Task: estimate the PBEsol + transition-state theory with r2SCAN vibrations result for hexagonal ruthenium (P63/mmc, hexagonal) (remark: the same calculation in r2SCAN missed its lab check on diffusion in compounds, but not in pure metals).
Answer: activation energy for net-transport (non-tracer) diffusion of Ru along the c axis at 300 °C 5.57 eV, log10 of the mass-transport (non-tracer) diffusion coefficient of Ru along the c axis in cm²/s at 100 °C -74.8, log10 of the mass-transport (non-tracer) diffusion coefficient of Ru along the c axis in cm²/s at 300 °C -48.5 and log10 of the mass-transport (non-tracer) diffusion coefficient of Ru along the c axis in cm²/s at 400 °C -41.2

Q: What does RPBE + transition-state theory with r2SCAN vibrations give for Ru2Si (Pnma) (0.2 at.% excess Ru) (remark: the same calculation in r2SCAN missed its lab check on diffusion in compounds; a lower path may exist)?
A: The Ea of the net-transport (non-tracer) diffusivity of Ru along b at 300 °C is 3.12 eV, the lg D of Ru parallel to b at 100 °C, mass-transport diffusivity rather than tracer diffusivity, D in cm² s⁻¹ is -41.8, the lg D of Ru parallel to b at 300 °C, mass-transport diffusivity rather than tracer diffusivity, D in cm² s⁻¹ is -27.2 and the lg D of Ru parallel to b at 400 °C, mass-transport diffusivity rather than tracer diffusivity, D in cm² s⁻¹ is -23.1.

Q: What does r2SCAN + transition-state theory with r2SCAN vibrations give for cubic ruthenium monosilicide (Pm-3m, cubic) (0.2 at.% excess Si) (remark: this method missed its lab check on diffusion in compounds; a lower path may exist)?
A: The diffusion activation energy Q of Ru for net transport, not tracer diffusion, at 300 °C is 3.82 eV, the log10 D_Ru (cm²/s) at 100 °C, net transport, not tracer is -50.6, the log10 D_Ru (cm²/s) at 300 °C, net transport, not tracer is -32.6, the log10 D_Ru (cm²/s) at 400 °C, net transport, not tracer is -27.6, the diffusion prefactor D0 for net transport of ruthenium, not tracer is 9 cm²/s and the activation volume for net-transport (non-tracer) diffusion of Ru is 1.31 atomic volumes.

Task: estimate the PBEsol + transition-state theory with r2SCAN vibrations result for cubic ruthenium aluminide (Pm-3m, cubic) (stoichiometric crystal) (remark: the same calculation in r2SCAN missed its lab check on diffusion in compounds; uses lower magnetic states in which it wasn't relaxed; a lower path may exist).
Answer: diffusion activation energy Q of Ru for net transport, not tracer diffusion, at 300 °C 3.81 eV, log10 D_Ru (cm²/s) at 100 °C, net transport, not tracer -52.9, log10 D_Ru (cm²/s) at 300 °C, net transport, not tracer -34.9 and log10 D_Ru (cm²/s) at 400 °C, net transport, not tracer -30.0

Task: estimate the RPBE + transition-state theory with r2SCAN vibrations result for tetragonal Al3Ru2 (I4/mmm, tetragonal) (0.2 at.% excess Al) (remark: the same calculation in r2SCAN missed its lab check on diffusion in compounds; uses lower magnetic states in which it wasn't relaxed; a lower path may exist).
Answer: Ea(Ru, ⊥ c, 300 °C) for net transport, non-tracer 2.81 eV, base-10 logarithm of the in-plane (basal) diffusion coefficient of Ru for net transport rather than tracer motion, in cm²/s, at 100 °C -42.5, base-10 logarithm of the in-plane (basal) diffusion coefficient of Ru for net transport rather than tracer motion, in cm²/s, at 300 °C -29.5 and base-10 logarithm of the in-plane (basal) diffusion coefficient of Ru for net transport rather than tracer motion, in cm²/s, at 400 °C -25.8